{"compound": "C7H4Cl2O", "space_group": "P21", "system": "+3% biaxial strain in the (001) plane", "method": "HSE06+D3", "calculated band gap Eg [eV]": 3.88}
{"compound": "YNbSe4", "space_group": "C2/c, monoclinic", "method": "HSE06 hybrid DFT", "calculated band gap Eg [eV]": 0.36}
{"compound": "CsGeF3", "space_group": "R3c", "method": "DFT-LDA", "calculated band gap Eg [eV]": 4.09}
{"compound": "Ti2FePd9", "space_group": "P4/mmm, tetragonal", "method": "PBEsol+DMFT", "calculated band gap Eg [eV]": 0.00}